Calculated properties

r2SCAN + SOC gives CsH2Br3 (space group C2/c) a spin splitting of the valence band of 0.00 meV, a valence-band linear Rashba/Dresselhaus spin-splitting coefficient of 0.00 eV Å, a spin splitting of the conduction band of 0.00 meV and a conduction band spin splitting parameter α_c of 0.00 eV Å. r2SCAN+rVV10 predicts that LaCuCl4 (space group I41/amd) has a calculated energy gap of 2.28 eV. r2SCAN+U+rVV10 predicts that CrSiF6·4H2O (space group P21/c) has a saturation magnetization of 0.26 T. r2SCAN+U predicts that Rb5UO5 (space group C2/m) has an unscreened Drude ħω_p of 1.43 eV, a smallest principal Drude plasma energy ħω_p of 0.06 eV, a lowest plasmon excitation energy of 1.27 eV, an interband absorption onset energy of 3.36 eV, a width Δ(ħω) of the transparency band above the plasmon of 2.10 eV and a solar absorptance α_s (opaque) of 82 %. r2SCAN+rVV10 gives TlCeCuSe3 (space group Cmcm) an energy spacing of the two uppermost valence bands of 0.00 eV. r2SCAN+rVV10 gives Ba4AlBi8 (space group Pmm2) a ⟨V_Bader⟩(Ba) of 29.0 Å3, a ⟨V_Bader⟩(Al) of 16.5 Å3 and a ⟨V_Bader⟩(Bi) of 41.1 Å3. r2SCAN+U predicts that MgMo2O5 (space group Cmcm) has a C44 of 61.5 GPa, a C55 of 60.6 GPa and a C66 of 33.8 GPa. r2SCAN+U gives RbK2PuF6 (space group P2_1/c) a 4p orbital population per Rb atom (occupied states) of 6.0, an occupied Rb 4p band center relative to the valence band maximum of -11.15 eV, a 3p orbital population per K atom (occupied states) of 6.0, an occupied K 3p band center relative to the valence band maximum of -13.91 eV, a 6d orbital population per Pu atom (occupied states) of 0.9 and an occupied Pu 6d band center relative to the valence band maximum of -5.62 eV.